DFT results

gas-phase dissociative electron attachment e⁻ + WF5(NEtMe) → WF4(NEtMe)⁻ + F / ωB97M-V//ωB97X-D3(BJ) (remark: not checked against measurements) / minimum energy thermochemically required for the reaction at 0 K 2.85 eV
ReF5⁺ + F + 2e⁻ channel in electron ionization of gaseous ReF6 / PBE0-D3(BJ)//ωB97X-D3(BJ) (remark: not checked against measurements) / minimum energy thermochemically required for the reaction at 0 K 14.15 eV
the gas-phase dissociative ionization e⁻ + GeBrI3 → GeI3⁺ + Br + 2 e⁻ / r2SCAN-D4//ωB97X-D3(BJ) (remark: not checked against measurements) / minimum energy thermochemically required for the reaction at 0 K 10.51 eV
the gas-phase dissociative ionization e⁻ + Ta(SH) → Ta⁺ + SH + 2 e⁻ / B2GP-PLYP-D3(BJ)//ωB97X-D3(BJ) (remark: not checked against measurements; a ground state's spin is unsure; spin-contaminated; an atom's spin-orbit lowering may be too small) / minimum energy thermochemically required for the reaction at 0 K 10.89 eV
gas-phase dipolar dissociation Hf(SiH3)4 + e⁻ → Hf(SiH3)3⁺ (rearranged) + SiH3⁻ + e⁻ / B2GP-PLYP-D3(BJ)//ωB97X-D3(BJ) (remark: not checked against measurements) / minimum energy thermochemically required for the reaction at 0 K 7.96 eV
dissociation of an isolated CHF2 molecule into CHF and F⁻ upon capture of a free electron / B2GP-PLYP-D3(BJ)//ωB97X-D3(BJ) (remark: not checked against measurements) / minimum energy thermochemically required for the reaction at 0 K 1.55 eV
EI fragmentation OH + e⁻ → H⁺ + O + 2e⁻ in the gas phase / ωB97M-V//ωB97X-D3(BJ) (remark: not checked against measurements) / minimum energy thermochemically required for the reaction at 0 K 17.84 eV
gas-phase DEA reaction OsOF4 + e⁻ → OsOF3⁻ + F / ωB97M-V//ωB97X-D3(BJ) (remark: not checked against measurements) / minimum energy thermochemically required for the reaction at 0 K 0.13 eV